SrSnZr2O6 [Pmm2] by MACE-MPA-0 (machine-learned potential) → modulus of rigidity (Hill average) 50.42 GPa, Young's modulus (Voigt–Reuss–Hill average) 132.6 GPa
MgMnO$_2$ [P4/mmm], fixed MgFeO$_2$ cell by PBEsol → electronic density of states near the Fermi level (within about 0.2 eV) 0.262 states/eV per atom, ⟨v$_F$⟩ 3.625 10⁵ m/s, spin polarization P close to the Fermi level -32.37 %, maximum local spin moment 2.775 μB
tetragonal Ni2AsBr [No. 115], uniaxial strain ε = +2.4% along [100] by PBEsol → mean atomic volume 18.1 Å^3/atom
SnGeSb4Te8, sheet by HSE06 → theoretical lowest direct bandgap 0.548 eV
BaSrTi$_2$O$_6$ [P4/mmm], P4/mmm ordered phase, 33% dissimilar pairs by PET-OMat-S (machine-learned potential) (remark: doubtful: the cells may differ in a second way, such as a distortion that only some of them made, so their differences needn't come from the stated change) → mean atomic volume 12.7 Å^3/atom
Ca3PbF8 [Pm-3m] by PBEsol+D3 → bulk modulus B$_0$ 92 GPa
LiSbSe$_2$ [R$\bar{3}$m] by PBEsol → hole effective mass (harmonic mean over directions) 0.693 m₀, modulus of rigidity (Hill average) 26.54 GPa, Young's modulus (Voigt–Reuss–Hill average) 66.12 GPa, elastic tensor component C$_{11}$ 90.39 GPa, elastic tensor component C$_{12}$ 26.94 GPa
PbSiP2 [R3m] by PBE+D3(BJ) → ρ$_{calc}$ 4.859 g/cm³, mean distance to the closest neighbouring atom 2.340 Å, length of lattice vector a 3.731 Å, cell parameter along the c axis 25.29 Å, average distance from the P site to its first coordination shell 2.306 Å